First-principles data

Crystal  Space group  System  Method  Calculated band gap [eV]
trigonal TiWC  P3m1, no. 156  -1% biaxial strain in the (10-10) plane  TPSS  0.00